Computed values

When Y4AuZn3 (P4/mmm, no. 123) is calculated with r2SCAN, the colour parameter L* is 75, the a* coordinate in CIELAB color space is 1, the CIELAB b* is 2 and the C* value in CIELAB color space is 2.
When Cs2TlZrOF5 (I4mm, no. 107) is calculated with r2SCAN shifted to the HSE06 gap + spin-orbit coupling, the refractive index perpendicular to the c axis at 589 nm is 1.65 and the c-axis refractive index at 589 nm is 1.77.
We ran r2SCAN on MnNi3Al2 (P-3m1, no. 164) and found that its width of the hyperbolic region is 0.00 eV and its average interband ε₂ between 800 and 2500 nm is 41.
When Ti6MnFe (I4/mmm) is calculated with r2SCAN, the worst-axis ρ0λ is 33.5 ×10⁻¹⁶ Ω m².
We ran r2SCAN on ScNi2Ge (Cmcm, no. 63) and found that its abs(CQ) for Ni is 8.62 MHz, its highest Ni NQR frequency is 4.97 MHz, its EFG Vzz (Ge) is 2.82 ×10²¹ V/m², its η of the EFG at Ge is 0.55, its abs(CQ) for Ge is 13.4 MHz and its highest Ge NQR frequency is 2.17 MHz.
When NbCo2Zn (P4/mmm, no. 123) is calculated with r2SCAN, the imaginary part of the interband dielectric function at 3 eV is 19 and the imaginary part of the interband dielectric function at 5 eV is 12.
When W4Rh5Zn (P4/mmm, no. 123) is calculated with r2SCAN, the closest Rh–Zn contact distance is 2.64 Å and the closest W–Rh contact distance is 2.68 Å.
When YTa2Ga4 (I4/mmm) is calculated with r2SCAN, the average QTAIM charge of Y is 1.61 e, the average QTAIM charge of Ta is 0.54 e and the average QTAIM charge of Ga is -0.67 e.